| compound | space group | theory | result |
|---|---|---|---|
| CsPaSe3 | No. 221 | r2SCAN+rVV10 | ρ 6.01 g/cc; energy relative to the most stable decomposition products -43 meV/atom; cohesive energy per atom 4.79 eV atom⁻¹ |
| (C4H6O4)(Br2) | P-1 | r2SCAN+D4 | ρ 2.31 g/cc |
| ZnIrF7 | No. 12 | PBE | ρ 4.03 g/cc; energy relative to the most stable decomposition products 21 meV/atom; cohesive energy per atom 3.57 eV atom⁻¹ |
| ScCoH3 | No. 63 | r2SCAN | ρ 4.58 g/cc; energy relative to the most stable decomposition products -13 meV/atom; cohesive energy per atom 3.65 eV atom⁻¹ |